{"formula": "Ge₅SiP₆", "case": "2D form", "xc": "HSE06+D3(BJ)", "calculated direct gap E_g,dir [eV]": 2.572}